Simulation summary

Formula  Space group  Case  Theory  Remark  Result
Zr2Pd9Al  No. 123  -  HSE06  -  density of states within about 0.4 eV of the Fermi level 0.170 states/eV per atom
BaRhCu2  R3m  (11-20) surface, 4.3 Å film  r²SCAN  -  work function 3.37 eV
SnGe2C  No. 187  neutral Sn vacancy, 32-atom supercell, referenced to the pure elements  GGA-PBEsol  -  formation energy 3.53 eV
Li4Sr4Bi3Sb  No. 107  -  GGA-PBEsol  doubtful  mean electronic relative permittivity 12.03; long-wavelength refractive index (mean over directions) 3.468
LiPdH  No. 123  neutral H vacancy, 48-atom supercell, referenced to the pure elements  r²SCAN  -  formation energy 0.17 eV
Ca2SF2  P-3m1  (11-20) surface, 9.7 Å film  GGA-PBEsol  -  ionization potential 4.63 eV
Mg2PtPd3 (100)  No. 65  4.0-Å-thick slab  r2SCAN+SOC  -  work function 4.49 eV
CoPt2Ni3  Cm  (010) surface, 5.3 Å film  r2SCAN+rVV10  doubtful: it includes the strain energy of another functional's geometry  surface energy 2.51 J/m2